formula & system & functional & remark & total energy relative to the ferroelectric orthorhombic (Pca2_1) film [meV per formula unit] \\
\hline
t-phase HfO₂ (P42/nmc) with 3.12% Be (cation-site basis) and 1.56% compensating O vacancies (O-site basis) & Hf₃₁BeO₆₃ SQS supercell, one configuration, matched to the polar phase's (001) plane at -2% biaxial strain, own lowest-energy orientation & r2SCAN & the same calculation in r2SCAN+rVV10 missed its lab check; the tetragonal cell is distorted, and is tetragonal only on average & 24.5 \\
t-phase Hf₀.₅Zr₀.₅O₂ (P42/nmc) with 12.5% Y (cation-site basis) and 3.12% compensating O vacancies (O-site basis) & Hf₁₄Zr₁₄Y₄O₆₂ SQS supercell, one configuration, matched to the polar phase's (111) plane at 0% biaxial strain, own lowest-energy orientation & r2SCAN & the same calculation in r2SCAN+rVV10 missed its lab check; the tetragonal cell is distorted, and is tetragonal only on average & -15.2 \\
polar orthorhombic (Pca21) HfO2 with La on 6.25% of the cation sites and Nb on 6.25% of the cation sites & clamped to the polar phase's (001) plane at +2% biaxial strain, in its own lowest orientation, one quasi-random Hf28La2Nb2O64 cell & HSE06 on r2SCAN+rVV10 geometries & not checked against measurements & -9.4 \\
tetragonal ZrO₂:Al,Ta (P42/nmc, 6.25% Al and 6.25% Ta relative to all cations) & Zr₂₈Al₂Ta₂O₆₄ SQS supercell, one configuration, matched to the polar phase's (001) plane at -2% biaxial strain, own lowest-energy orientation & r2SCAN & the same calculation in r2SCAN+rVV10 missed its lab check & 5.8 \\
t-phase Hf₀.₅Zr₀.₅O₂ (P42/nmc) with 6.25% Er (cation-site basis) and 1.56% compensating O vacancies (O-site basis) & Hf₁₅Zr₁₅Er₂O₆₃ SQS supercell, one configuration, matched to the polar phase's (001) plane at -2% biaxial strain, own lowest-energy orientation & LDA & the same calculation in r2SCAN+rVV10 missed its lab check & -10.1 \\
antipolar orthorhombic Pbca ZrO₂ with a lanthanum cation fraction of 12.5% and a compensating oxygen-vacancy concentration of 3.12% of O sites & Zr₂₈La₄O₆₂ SQS supercell, one configuration, matched to the polar phase's (001) plane at 0% biaxial strain, own lowest-energy orientation & HSE06 on r2SCAN+rVV10 geometries & not checked against measurements; the polar phase is strongly distorted & 6.8 \\
t-phase Hf₀.₅Zr₀.₅O₂ (P42/nmc) with 3.12% Sr (cation-site basis) and 1.56% compensating O vacancies (O-site basis) & Zr₁₆Hf₁₅SrO₆₃ SQS supercell, one configuration, matched to the polar phase's (111) plane at -2% biaxial strain, own lowest-energy orientation & LDA & the same calculation in r2SCAN+rVV10 missed its lab check; the tetragonal cell is distorted, and is tetragonal only on average & 2.6 \\
Ti-doped orthorhombic Pbcn HfO₂ with 6.25% of cation sites doped & Hf₃₀Ti₂O₆₄ SQS supercell, one configuration, matched to the polar phase's (001) plane at +1% biaxial strain, own lowest-energy orientation & r2SCAN+rVV10 & not checked against measurements & 88.6 \\
t-phase HfO₂ (P42/nmc) with 6.25% Gd (cation-site basis) and 1.56% compensating O vacancies (O-site basis) & Hf₃₀Gd₂O₆₃ SQS supercell, one configuration, matched to the polar phase's (111) plane at -2% biaxial strain, own lowest-energy orientation & PBEsol & the same calculation in r2SCAN+rVV10 missed its lab check; the tetragonal cell is distorted, and is tetragonal only on average & -0.8 \\
Pca2₁ Hf₀.₅Zr₀.₅O₂ with 12.5% Ce on the cation sites & Hf₁₄Zr₁₄Ce₄O₆₄ SQS supercell, one configuration, matched to the polar phase's (001) plane at +2% biaxial strain, own lowest-energy orientation & r2SCAN & not checked against measurements & -12.8 \\
t-phase HfO₂ (P42/nmc) with 12.5% Sc (cation-site basis) and 3.12% compensating O vacancies (O-site basis) & Hf₂₈Sc₄O₆₂ SQS supercell, one configuration, matched to the polar phase's (111) plane at 0% biaxial strain, own lowest-energy orientation & r2SCAN & the same calculation in r2SCAN+rVV10 missed its lab check; the tetragonal cell is distorted, and is tetragonal only on average & 17.0 \\
t-phase ZrO₂ (P42/nmc) with 6.25% Ga (cation-site basis) and 1.56% compensating O vacancies (O-site basis) & Zr₃₀Ga₂O₆₃ SQS supercell, one configuration, matched to the polar phase's (001) plane at 0% biaxial strain, own lowest-energy orientation & HSE06 on r2SCAN+rVV10 geometries & the same calculation in r2SCAN+rVV10 missed its lab check & 4.4 \\
polar orthorhombic (Pca21) HfO2 with Lu on 6.25% of the cation sites and compensating vacancies on 1.56% of the O sites & clamped to the polar phase's (001) plane at 0% biaxial strain, in its own lowest orientation, one quasi-random Hf30Lu2O63 cell & r2SCAN & not checked against measurements & 0.0 \\
tetragonal ZrO₂:Ce (P42/nmc, Ce at 12.5% of cations) & Zr₂₈Ce₄O₆₄ SQS supercell, one configuration, matched to the polar phase's (111) plane at 0% biaxial strain, own lowest-energy orientation & PBEsol & the same calculation in r2SCAN+rVV10 missed its lab check & 6.2 \\
polar Pca2₁ phase of HfO₂ with 6.25 cat.% Y and compensating vacancies on 1.56% of O sites & Hf₃₀Y₂O₆₃ SQS supercell, one configuration, matched to the polar phase's (111) plane at 0% biaxial strain, own lowest-energy orientation & r2SCAN & not checked against measurements & 0.0 \\
antipolar orthorhombic Pbca ZrO₂ with a scandium cation fraction of 12.5% and a compensating oxygen-vacancy concentration of 3.12% of O sites & Zr₂₈Sc₄O₆₂ SQS supercell, one configuration, matched to the polar phase's (001) plane at -2% biaxial strain, own lowest-energy orientation & r2SCAN & not checked against measurements; the polar phase is strongly distorted & -30.0 \\
tetragonal (P42/nmc) ZrO2 with Ti on 12.5% of the cation sites & clamped to the polar phase's (001) plane at -2% biaxial strain, in its own lowest orientation, one quasi-random Zr28Ti4O64 cell & PBEsol & the same calculation in r2SCAN+rVV10 missed its lab check & 14.6 \\
ZrO₂ with the monoclinic P21/c structure, N incorporated on 3.12% of anion sites, O-site vacancies (1.56%) providing charge compensation & lattice-matched to the (001) plane of the polar phase at 0% biaxial strain, in its own lowest-energy orientation, Zr₃₂O₆₁N₂ supercell & LDA & not checked against measurements & -39.1 \\
Pca2₁ ZrO₂ with an uncompensated oxygen-vacancy concentration of 3.12% of the O sublattice & lattice-matched to the (001) plane of the polar phase at -2% biaxial strain, in its own lowest-energy orientation, Zr₃₂O₆₂ supercell & r2SCAN & not checked against measurements & -19.5 \\
t-phase ZrO₂ (P42/nmc) with 3.12% Be (cation-site basis) and 1.56% compensating O vacancies (O-site basis) & Zr₃₁BeO₆₃ SQS supercell, one configuration, matched to the polar phase's (001) plane at 0% biaxial strain, own lowest-energy orientation & HSE06 on r2SCAN+rVV10 geometries & the same calculation in r2SCAN+rVV10 missed its lab check & 6.6 \\
ZrO₂ in the monoclinic P21/c phase & on a (011) polar-phase template at +1% epitaxial strain, each phase in its own minimum-energy orientation & r2SCAN & not checked against measurements & 59.7 \\
Ce-substituted Pbca Hf₀.₅Zr₀.₅O₂ (antipolar orthorhombic), Ce/(all cations) = 6.25% & Hf₁₅Zr₁₅Ce₂O₆₄ SQS supercell, one configuration, matched to the polar phase's (001) plane at +3% biaxial strain, own lowest-energy orientation & r2SCAN & not checked against measurements & -9.6 \\
O-deficient, Zn-doped monoclinic Hf₀.₅Zr₀.₅O₂ (P21/c), 3.12% of cation sites holding Zn and 1.56% of O sites empty for charge neutrality & Zr₁₆Hf₁₅ZnO₆₃ SQS supercell, one configuration, matched to the polar phase's (001) plane at 0% biaxial strain, own lowest-energy orientation & HSE06 on r2SCAN+rVV10 geometries & not checked against measurements & -54.5 \\
polar Pca2₁ phase of ZrO₂ with 3.12 cat.% Zn and compensating vacancies on 1.56% of O sites & Zr₃₁ZnO₆₃ SQS supercell, one configuration, matched to the polar phase's (001) plane at 0% biaxial strain, own lowest-energy orientation & HSE06 on r2SCAN+rVV10 geometries & not checked against measurements & 0.0 \\
monoclinic (P21/c) ZrO2 with Ga on 12.5% of the cation sites and compensating vacancies on 3.12% of the O sites & clamped to the polar phase's (111) plane at +2% biaxial strain, in its own lowest orientation, one quasi-random Zr28Ga4O62 cell & r2SCAN+rVV10 & not checked against measurements; the polar phase is strongly distorted & 11.2 \\
Ce-substituted Pbca ZrO₂ (antipolar orthorhombic), Ce/(all cations) = 6.25% & Zr₃₀Ce₂O₆₄ SQS supercell, one configuration, matched to the polar phase's (001) plane at +3% biaxial strain, own lowest-energy orientation & PBEsol & not checked against measurements & -14.4 \\
antipolar orthorhombic (Pbca) HfO2 with La on 12.5% of the cation sites and compensating vacancies on 3.12% of the O sites & clamped to the polar phase's (001) plane at -2% biaxial strain, in its own lowest orientation, one quasi-random Hf28La4O62 cell & PBEsol & not checked against measurements; the polar phase is strongly distorted & -29.7 \\
tetragonal HfO₂:Ce (P42/nmc, Ce at 12.5% of cations) & Hf₂₈Ce₄O₆₄ SQS supercell, one configuration, matched to the polar phase's (001) plane at -2% biaxial strain, own lowest-energy orientation & HSE06 on r2SCAN+rVV10 geometries & the same calculation in r2SCAN+rVV10 missed its lab check; the tetragonal cell is distorted, and is tetragonal only on average & 30.4 \\
O-deficient, Gd-doped monoclinic Hf₀.₅Zr₀.₅O₂ (P21/c), 6.25% of cation sites holding Gd and 1.56% of O sites empty for charge neutrality & Hf₁₅Zr₁₅Gd₂O₆₃ SQS supercell, one configuration, matched to the polar phase's (001) plane at +2% biaxial strain, own lowest-energy orientation & PBEsol & not checked against measurements & -74.1 \\
tetragonal Hf₀.₅Zr₀.₅O₂:Sn (P42/nmc, Sn at 6.25% of cations) & Hf₁₅Zr₁₅Sn₂O₆₄ SQS supercell, one configuration, matched to the polar phase's (111) plane at -2% biaxial strain, own lowest-energy orientation & r2SCAN & the same calculation in r2SCAN+rVV10 missed its lab check; the tetragonal cell is distorted, and is tetragonal only on average & 14.3 \\
polar Pca2₁ phase of HfO₂ with 6.25 cat.% In and compensating vacancies on 1.56% of O sites & Hf₃₀In₂O₆₃ SQS supercell, one configuration, matched to the polar phase's (001) plane at 0% biaxial strain, own lowest-energy orientation & r2SCAN+rVV10 & not checked against measurements & 0.0 \\
monoclinic (P21/c) HfO2 with Ti on 12.5% of the cation sites & clamped to the polar phase's (111) plane at +2% biaxial strain, in its own lowest orientation, one quasi-random Hf28Ti4O64 cell & LDA & not checked against measurements & -22.6 \\